First-principles data

With DFT (r2SCAN), we obtain for a Zr-on-Ca substitution in Zn3RuCa2 (R-3m) (1-in-8 replacement) a lattice parameter a of 5.355 Å, a length of lattice vector c of 13.19 Å, a mean dopant–neighbour distance over the 16 closest atoms of 3.133 Å and a volumetric strain based on volume per atom of -2.162 %.

Calculations on a neutral O monovacancy (site 2 of 2) in WMn3O6 (R3) (40-atom cell, chemical potentials of the pure elements) with DFT (r2SCAN) yield an E_f of 5.22 eV.

Calculations on InAu5 (P2/m) with DFT (r2SCAN) yield a density of electronic states g(E) within roughly 0.4 eV on either side of the Fermi level of 0.295 states/eV per atom.

Calculations on RuOsK2O6 (R-3m) with DFT (r2SCAN) (remark: doubtful) yield a volumetric mass density of 6.513 g/cc, a mean nearest-neighbour (NN) spacing of 2.097 Å, a lattice parameter a of 5.517 Å, a length of lattice vector c of 27.02 Å and a mean bond length at the Os site for 6-fold coordination of 1.942 Å.

With SG4, we obtain for AlNiGe (110) (F-43m) (slab thickness = 7.9 Å) an electron work function of 4.69 eV.

Calculations on Mo substituting for Al in MoSi2-type Au2Al (I4/mmm) (1 in 9) with hybrid DFT (HSE06) (remark: doubtful) yield a net spin magnetization integrated over the cell of 1.373 Bohr magnetons.

With DFT (PBEsol), we obtain for ordered Fe4NiIn0.5Ga1.5 (Pm) an enthalpy of formation of -0.12 eV atom⁻¹.

With PET-OMat-S+D3(BJ) (machine-learned potential), we obtain for ZrSnS3Se (Pmn21) a lowest ω_opt(Γ) (< 0 if imaginary) of 26.35 cm^-1.

With DFT (r2SCAN), we obtain for VLa2MgO6 (11-20) (R-3) (slab thickness = 5.5 Å) a magnetization M of 0.10 μB/atom.

With mBEEF, we obtain for a neutral B interstitial in Ta2Pd (P4/nmm) (24-atom cell) a density of electronic states g(E) within roughly 0.4 eV on either side of the Fermi level of 0.723 states/eV per atom.

Calculations on Mo2YLaN6 (Pm) with hybrid DFT (HSE06) yield a mean bond length at the Y site for 6-fold coordination of 2.395 Å and a mean bond length at the La site for 6-fold coordination of 2.471 Å.

Calculations on Ti6CN2 (001) (P42/mnm) (slab thickness = 13.7 Å) with hybrid DFT (HSE06) yield a calculated bandgap energy of 0.00 eV.

Calculations on the (001) surface of La2Pd2Au3 (C2/m) (20.1 Å film) with SOGGA yield an electron work function of 4.40 eV.

Calculations on ordered GaAs0.6Sb0.4 (100) (I-4m2) (slab thickness = 4.1 Å) with MS-PBEl yield an ionization energy of 4.81 eV.

In experiments on V2Mg3O8 (Cmce), the optical gap is 3.85 eV (fundamental absorption boundary, optical absorption). Calculations on V2Mg3O8 (R-3m) with MN12-SX yield a calculated bandgap energy of 5.02 eV.

With DFT (LDA), we obtain for SnZrS2Te2 (P3m1) a density of electronic states g(E) within roughly 0.4 eV on either side of the Fermi level of 0.383 states/eV per atom.

With optPBE-vdW, we obtain for Co2RhHf3 (100) (Cmmm) (slab thickness = 9.0 Å) (remark: doubtful: it includes the strain energy of another functional's geometry) a surface formation energy of 1.62 J m-2.

Calculations on Rb2GeBr2I2 (001) (I4/mmm) (slab thickness = 9.1 Å) with DFT (r2SCAN) yield a surface formation energy of 0.08 J m-2.

With DFT (r2SCAN), we obtain for Sn3InLa3 (P-1) a density of electronic states g(E) within roughly 0.4 eV on either side of the Fermi level of 0.644 states/eV per atom.

With DFT (PBEsol), we obtain for Cr3W2V (110) (P4/mmm) (slab thickness = 6.3 Å) a calculated bandgap energy of 0.00 eV.

Calculations on a neutral Cu antisite on the Pt site (site 4 of 5) in Cu6Pt5 (P1) (33-atom simulation cell, Pt-rich chemical potentials) with DFT (r2SCAN) yield an E_f of 0.34 eV.

With HISS+SOC, we obtain for AgYS2 (100) (C2/m) (slab thickness = 13.0 Å) a calculated minimum direct band gap of 3.524 eV.

Calculations on TiZr3Hf3N7 (I4mm) with PBEsol+DMFT yield a largest paramagnetic-state d-shell local moment at long times of 0.151 Bohr magnetons and a largest instantaneous d-shell magnetic moment of 1.433 Bohr magnetons.

With DFT (PBEsol), we obtain for CdRb2K2P2 (R3m) (remark: doubtful) a total (electronic + ionic) dielectric constant of 8.7.

With DFT (PBEsol), we obtain for Al4RuMo (100) (Cmmm) (slab thickness = 6.8 Å) a density of electronic states g(E) within roughly 0.2 eV on either side of the Fermi level of 0.774 states/eV per atom.

Calculations on Hg substituting for Cd in BaPt2Cd4 (P42/mnm) (1 in 16) with MACE-MPA-0 (machine-learned potential) yield a ΔE_sub of 0.22 eV.

With DFT (r2SCAN), we obtain for O substituting for F in FeZrF6 (Fm-3m) (16.7% O) a lattice parameter a of 7.992 Å, a mean dopant–neighbour distance over the 2 closest atoms of 1.853 Å and a volumetric strain based on volume per atom of -4.294 %.

With HSEsol, we obtain for the (010) surface of AuCuSn3 (P-1) (13.8 Å film) a calculated bandgap energy of 0.00 eV.

With WC, we obtain for the (010) surface of Zr2TiN2 (C2/m) (9.2 Å film) an electron work function of 2.84 eV.

Experimentally, undoped Mg2SiO4 (forsterite, Pnma) has a band gap of 8.4 eV (single crystal). Calculations on a Se-on-Mg substitution (6-fold site) in Mg2SiO4 (Cmc21) (1-in-20 replacement) with AM05 yield a calculated widest band gap in the vicinity of the Fermi level of 2.709 eV and a calculated energy separation between the highest filled and lowest empty states of 2.709 eV.

With DFT (LDA), we obtain for a thin (010)-oriented layer of Ga3NiMg2 (approximately 8 Å thick, indexed in the ordered unit cell, with In on the outermost Mg sites) a density of electronic states g(E) within roughly 0.2 eV on either side of the Fermi level of 0.377 states/eV per atom.

With vdW-DF-cx, we obtain for MoCr (Pm-3m) a calculated bandgap energy of 0.00 eV.